Computed values

* BiTaC$_2$ (space group R3m): LDA wavenumber of the lowest-lying optical phonon at the Brillouin zone centre (negative if imaginary) 61.17 cm^-1
* TiCo (space group Pm-3m), +1.5% biaxial strain in the (001) plane, other dimensions held: MEAM (force field) wavenumber of the lowest-lying optical phonon at the Brillouin zone centre (negative if imaginary) 300.4 cm^-1
* CdHgSTe (space group P3m1), +1% biaxial strain in the (0001) plane: Stillinger-Weber (force field) wavenumber of the lowest-lying optical phonon at the Brillouin zone centre (negative if imaginary) 55.59 cm^-1
* wurtzite gallium antimonide (space group P6$_3$mc): LDA wavenumber of the lowest-lying optical phonon at the Brillouin zone centre (negative if imaginary) 35.98 cm^-1
* Al$_2$PAs (space group C2): GFN1-xTB (tight binding) wavenumber of the lowest-lying optical phonon at the Brillouin zone centre (negative if imaginary) 71.87 cm^-1
* TaNb3C4 (space group Cmmm): PET-MAD-S 1.6 (machine-learned potential) wavenumber of the lowest-lying optical phonon at the Brillouin zone centre (negative if imaginary) -68.35 cm^-1
* Ni$_2$PCl (space group P$\bar{4}$m2): WC wavenumber of the lowest-lying optical phonon at the Brillouin zone centre (negative if imaginary) 102.4 cm^-1
* Ba$_2$CuS$_3$ (space group P$\bar{6}$): SevenNet-l3i5 (machine-learned potential) wavenumber of the lowest-lying optical phonon at the Brillouin zone centre (negative if imaginary) 32.03 cm^-1
* SrWO$_2$Se (space group P4/mmm): PET-OMat-S (machine-learned potential) wavenumber of the lowest-lying optical phonon at the Brillouin zone centre (negative if imaginary) -128.9 cm^-1
* Pt$_2$Al$_3$ (space group P$\bar{3}$m1): PBE wavenumber of the lowest-lying optical phonon at the Brillouin zone centre (negative if imaginary) 105.2 cm^-1
* WSe$_3$ (tungsten triselenide) (space group Pm$\bar{3}$m): PBEsol wavenumber of the lowest-lying optical phonon at the Brillouin zone centre (negative if imaginary) -43.24 cm^-1
* LiCdF$_3$ (space group Pm$\bar{3}$m): LDA wavenumber of the lowest-lying optical phonon at the Brillouin zone centre (negative if imaginary) -47.13 cm^-1, orientationally averaged electronic relative permittivity ε$_r$,∞ 3.389, orientationally averaged refractive index in the long-wavelength limit 1.841, signed birefringence (n$_ε$ − n$_ω$) 0.000
* NbPtNi$_2$Si$_4$ (space group Pm): PET-OMat-S (machine-learned potential) wavenumber of the lowest-lying optical phonon at the Brillouin zone centre (negative if imaginary) 81.62 cm^-1
* CdZnSSe (space group P3m1), +3.6% [0001] uniaxial strain, lateral dimensions fixed: PET-OMAD-S (machine-learned potential) wavenumber of the lowest-lying optical phonon at the Brillouin zone centre (negative if imaginary) 51.07 cm^-1
* hexagonal rhenium diboride, uniaxially strained by +2% along [1$\bar{1}$00]: PET-OMat-S (machine-learned potential) wavenumber of the lowest-lying optical phonon at the Brillouin zone centre (negative if imaginary) 147.3 cm^-1
* InAlSb$_2$ (space group I$\bar{4}$2d): PBE+D4 wavenumber of the lowest-lying optical phonon at the Brillouin zone centre (negative if imaginary) 39.63 cm^-1
* Si3GeO8 (space group Cmmm): PBEsol wavenumber of the lowest-lying optical phonon at the Brillouin zone centre (negative if imaginary) 198.7 cm^-1
* InAlN$_2$ (space group P3m1), at 4.5 GPa: PBE wavenumber of the lowest-lying optical phonon at the Brillouin zone centre (negative if imaginary) 141.2 cm^-1
* HfZr$_3$Se$_8$ (space group P$\bar{3}$m1), +1.6% (0001) biaxial strain: r²SCAN+rVV10 wavenumber of the lowest-lying optical phonon at the Brillouin zone centre (negative if imaginary) 57.43 cm^-1
* GeSi5 (space group P2/m), at 3 GPa: SevenNet-0 (machine-learned potential) wavenumber of the lowest-lying optical phonon at the Brillouin zone centre (negative if imaginary) 91.22 cm^-1
* TiSiC$_2$ (space group P6$_3$mc): PET-OMat-S+D3(BJ) (machine-learned potential) wavenumber of the lowest-lying optical phonon at the Brillouin zone centre (negative if imaginary) 96.59 cm^-1
* CdHgTe2 (space group P3m1), +0.5% uniaxial strain along [11-20]: Stillinger-Weber (force field) wavenumber of the lowest-lying optical phonon at the Brillouin zone centre (negative if imaginary) 45.23 cm^-1
* InGaPAs (space group P3m1): MACE-MPA-0 (machine-learned potential) wavenumber of the lowest-lying optical phonon at the Brillouin zone centre (negative if imaginary) 59.07 cm^-1
* PdP$_2$ (palladium diphosphide) (space group C2/c), +1% (001) biaxial strain: PBEsol wavenumber of the lowest-lying optical phonon at the Brillouin zone centre (negative if imaginary) 121.1 cm^-1
* Al4PAsSb2 (space group I-4): LDA wavenumber of the lowest-lying optical phonon at the Brillouin zone centre (negative if imaginary) 76.97 cm^-1
* Ge$_3$Sn$_3$N$_8$ (space group P$\bar{6}$): PET-OMat-S (machine-learned potential) wavenumber of the lowest-lying optical phonon at the Brillouin zone centre (negative if imaginary) -147.2 cm^-1
* Co$_3$Au (space group Pm$\bar{3}$m): PET-OMat-S (machine-learned potential) wavenumber of the lowest-lying optical phonon at the Brillouin zone centre (negative if imaginary) 94.61 cm^-1
* Ge4SSeTe2 (space group P2/m): PET-OMat-S (machine-learned potential) wavenumber of the lowest-lying optical phonon at the Brillouin zone centre (negative if imaginary) -118.9 cm^-1
* ε-cobalt monosilicide, -0.5% (001) biaxial strain: PET-OMat-S (machine-learned potential) wavenumber of the lowest-lying optical phonon at the Brillouin zone centre (negative if imaginary) 182.7 cm^-1
* Cu3Au-type TiPt$_3$, -2.4% (001) biaxial strain: r2SCAN wavenumber of the lowest-lying optical phonon at the Brillouin zone centre (negative if imaginary) 88.27 cm^-1
* Ga$_2$TeSe, two-dimensional (2D) nanosheet, ε$_{biax}$ = +3% in plane: revPBE wavenumber of the lowest-lying optical phonon at the Brillouin zone centre (negative if imaginary) 43.79 cm^-1
* SnPbSSe (space group R3m): MACE-MPA-0 (machine-learned potential) wavenumber of the lowest-lying optical phonon at the Brillouin zone centre (negative if imaginary) 24.79 cm^-1